When the reaction [C4H7O2]* + HfCl4 → Cl* + [C4H7O2]HfCl3 at a full inhibitor layer of butanoic acid (bound by nPrCOOH + OH* → C4H7O2* + H2O; 3.4 per nm²) on amorphous SiO$_2$ surface with an OH density of 4.1 nm⁻² (cell footprint 1.45 nm², gas pressure set to 10 Pa) is calculated with transition-state theory on r2SCAN+rVV10 (remark: not checked against measurements; an unconfirmed saddle; one patch of a glass that a learned potential made; the separated products may be too high; the slab has a lower form; with estimated vibrations), the base-10 logarithm of the per-site net rate in s⁻¹ at 150 °C, assuming no competing reactions is -5.9, the base-10 logarithm of the per-site net rate in s⁻¹ at 250 °C, assuming no competing reactions is -2.3 and the base-10 logarithm of the per-site net rate in s⁻¹ at 350 °C, assuming no competing reactions is -0.4.
We ran transition-state theory on optB88-vdW//r2SCAN+rVV10 on the reaction Hf(NMe2)4 → C8H23HfN4* + H* (by C-H scission; Hf(NMe2)4 = tetrakis(dimethylamido)hafnium) at a full inhibitor layer of aniline (bound by aniline → C6H6N* + H*; 4.5 per nm²), less one molecule per cell, on bare C54-TiSi$_2$(001) slab (cell footprint 1.57 nm², gas pressure set to 10 Pa) (remark: not checked against measurements; assumes that the H is carried off; other bonds change too; the inhibitors move aside, over an unknown barrier; the slab has a lower form; with estimated vibrations) and found that its base-10 logarithm of the per-site net rate in s⁻¹ at 150 °C, assuming no competing reactions is -18.8, its base-10 logarithm of the per-site net rate in s⁻¹ at 250 °C, assuming no competing reactions is -16.6 and its base-10 logarithm of the per-site net rate in s⁻¹ at 350 °C, assuming no competing reactions is -15.0.
We ran transition-state theory on rev-vdW-DF2//r2SCAN+rVV10 on the reaction N-H* + Ru(cymene)(chd) → N-Ru(cymene)(chd·H)* (Ru(cymene)(chd) = (1,3-cyclohexadiene)(p-cymene)ruthenium) at a full inhibitor layer of acetic acid (bound by AcOH + NH2* → C2H3O2* + NH3; 4.3 per nm²) on amorphous Si3N4 with 4.3 NH2 and 4.3 NH per nm² (1.16 nm² cell, gas at 10 Pa) (remark: not checked against measurements; a spectator ligand has slipped on or left its metal; its edge-sharing tetrahedra may be unusually reactive; one patch of a glass that a learned potential made; the product can fall back, so it assumes a further step that takes 1 s; the slab has a lower form; with estimated vibrations) and found that its base-10 logarithm of the per-site net rate in s⁻¹ at 150 °C, assuming no competing reactions is -31.0, its base-10 logarithm of the per-site net rate in s⁻¹ at 250 °C, assuming no competing reactions is -27.9 and its base-10 logarithm of the per-site net rate in s⁻¹ at 350 °C, assuming no competing reactions is -25.8.
We ran transition-state theory on optB88-vdW//r2SCAN+rVV10 on the reaction O-H* + Ru(EtCp)2 → O-Ru(EtCp)* + EtCpH (Ru(EtCp)2 = bis(ethylcyclopentadienyl)ruthenium) at a full inhibitor layer of bis(dimethylamino)dimethylsilane (bound by SiMe2(NMe2)2 + H* → SiC4H12N* + C2H7N; 1.8 per nm²), less one molecule per cell, on amorphous Al$_2$O$_3$ surface with an OH density of 7.2 nm⁻² (cell footprint 1.11 nm², gas pressure set to 10 Pa) (remark: not checked against measurements; an unconfirmed saddle; one patch of a glass that a learned potential made; the slab has a lower form; with estimated vibrations) and found that its base-10 logarithm of the per-site net rate in s⁻¹ at 150 °C, assuming no competing reactions is -11.3, its base-10 logarithm of the per-site net rate in s⁻¹ at 250 °C, assuming no competing reactions is -7.0 and its base-10 logarithm of the per-site net rate in s⁻¹ at 350 °C, assuming no competing reactions is -5.8.
When the reaction MoF6 → MoF6* (between the inhibitors) at a full inhibitor layer of bis(dimethylamino)dimethylsilane (bound by SiMe2(NMe2)2 → SiC4H12N* + C2H6N*; 1.1 per nm²), less one molecule per cell, on clean TiN(100) (cell footprint 1.78 nm², gas pressure set to 10 Pa) is calculated with transition-state theory on rev-vdW-DF2//r2SCAN+rVV10 (remark: not checked against measurements; a lower path may exist; from a constrained structure, not a true saddle; the top may be a constrained point on the way into the layer; with estimated vibrations), the base-10 logarithm of the per-site net rate in s⁻¹ at 250 °C, assuming no competing reactions is -15.8, the base-10 logarithm of the per-site net rate in s⁻¹ at 400 °C, assuming no competing reactions is -9.1 and the base-10 logarithm of the per-site net rate in s⁻¹ at 550 °C, assuming no competing reactions is -4.7.
We ran transition-state theory on r2SCAN+rVV10 on the reaction HfCp(NMe2)3 → C11H22HfN3* + H* (by C-H scission; HfCp(NMe2)3 = (cyclopentadienyl)tris(dimethylamido)hafnium) at a full inhibitor layer of C6H6 (bound by C6H6 → C6H6*; 2.5 per nm²), less one molecule per cell, on clean (0001) facet of Ru (cell footprint 1.57 nm², gas pressure set to 10 Pa) (remark: not checked against measurements; an unconfirmed saddle; assumes that the H is carried off; the inhibitors move aside, over an unknown barrier; with estimated vibrations) and found that its base-10 logarithm of the per-site net rate in s⁻¹ at 150 °C, assuming no competing reactions is 4.0, its base-10 logarithm of the per-site net rate in s⁻¹ at 250 °C, assuming no competing reactions is 2.5 and its base-10 logarithm of the per-site net rate in s⁻¹ at 350 °C, assuming no competing reactions is 1.0.
When the reaction HfCpCl3 → C5H4Cl3Hf* + H* (by C-H scission; HfCpCl3 = trichloro(cyclopentadienyl)hafnium) at a full inhibitor layer of acetic acid (bound by AcOH → C2H3O2* + ½ H2; 7.4 per nm²) on clean (110) facet of W (cell footprint 1.48 nm², gas pressure set to 10 Pa) is calculated with transition-state theory on rev-vdW-DF2//r2SCAN+rVV10 (remark: not checked against measurements; from a constrained structure, not a true saddle; the final products' energy is unknown; the inhibitors move aside, over an unknown barrier; with estimated vibrations), the base-10 logarithm of the per-site net rate in s⁻¹ at 150 °C, assuming no competing reactions is -62.1, the base-10 logarithm of the per-site net rate in s⁻¹ at 250 °C, assuming no competing reactions is -50.6 and the base-10 logarithm of the per-site net rate in s⁻¹ at 350 °C, assuming no competing reactions is -42.7.
We ran transition-state theory on r2SCAN+rVV10 on the reaction O-H* + Ru(EtCp)2 → O-Ru(EtCp)* + EtCpH (Ru(EtCp)2 = bis(ethylcyclopentadienyl)ruthenium) at a full inhibitor layer of aniline (bound by aniline + OH* → C6H6N* + H2O; 4.2 per nm²) on amorphous HfO2 with 6.7 OH per nm² (1.19 nm² cell, gas at 10 Pa) (remark: not checked against measurements; from a constrained structure, not a true saddle; one patch of a glass that a learned potential made; the final products' energy is unknown; with estimated vibrations) and found that its base-10 logarithm of the per-site net rate in s⁻¹ at 150 °C, assuming no competing reactions is -57.7, its base-10 logarithm of the per-site net rate in s⁻¹ at 250 °C, assuming no competing reactions is -47.1 and its base-10 logarithm of the per-site net rate in s⁻¹ at 350 °C, assuming no competing reactions is -39.8.
When the reaction MoO2Br2 → MoO2Br* + Br* on clean (0001) facet of Co (cell footprint 0.84 nm², gas pressure set to 10 Pa) is calculated with transition-state theory on optB88-vdW//r2SCAN+rVV10 (remark: r2SCAN+rVV10 missed its lab check on sticking probabilities; the adsorbed molecule has a nearly broken bond; the product can fall back, so it assumes a further step that takes 1 s), the base-10 logarithm of the per-site net rate in s⁻¹ at 150 °C, assuming no competing reactions is 3.6, the base-10 logarithm of the per-site net rate in s⁻¹ at 250 °C, assuming no competing reactions is 2.9, the base-10 logarithm of the per-site net rate in s⁻¹ at 350 °C, assuming no competing reactions is 2.4 and the base-10 logarithm of the per-site net rate in s⁻¹ at 450 °C, assuming no competing reactions is 2.0.
When the reaction RuO4 → RuO3* + O* at a full inhibitor layer of pivalic acid (bound by tBuCOOH → C5H9O2* + ½ H2; 3.4 per nm²), less one molecule per cell, on clean (111) facet of Cu (cell footprint 1.48 nm², gas pressure set to 10 Pa) is calculated with transition-state theory on r2SCAN+rVV10 (remark: not checked against measurements; the inhibitors move aside, over an unknown barrier; the product can fall back, so it assumes a further step that takes 1 s; with estimated vibrations), the base-10 logarithm of the per-site net rate in s⁻¹ at 150 °C, assuming no competing reactions is -7.6, the base-10 logarithm of the per-site net rate in s⁻¹ at 250 °C, assuming no competing reactions is -6.0 and the base-10 logarithm of the per-site net rate in s⁻¹ at 350 °C, assuming no competing reactions is -4.9.